Computed values

According to r²SCAN, the Al interstitial (Alᵢ) in orthorhombic Mn₅GeSi₂ [Amm2] (remark: with one Si atom pushed out of its site, with the framework broken) has an interstitial aluminum binding energy of -1.41 eV.
According to r²SCAN, the Al interstitial (Alᵢ) in orthorhombic intermetallic MnNi₅ [Cmmm] (remark: with one Ni atom pushed out of its site, with the framework broken) has an interstitial aluminum binding energy of -2.09 eV.
At the r²SCAN level, the Al interstitial (Alᵢ) in monoclinic zirconium nitride Zr₄N₃ [C2/m] shows an interstitial aluminum binding energy of -3.80 eV, an intercalation voltage for one added Al atom of -1.27 V, a relaxation volume of one Al interstitial of 17.5 Å^3 and a difference in total cell magnetic moment (with minus without one interstitial Al atom) of 0.00 Bohr magnetons.
According to r2SCAN+rVV10, the Al interstitial (Alᵢ) in orthorhombic magnesium cadmium telluride MgCd₃Te₄ [Amm2] (remark: may include the filling of a band, with the framework broken) has an interstitial aluminum binding energy of -3.02 eV.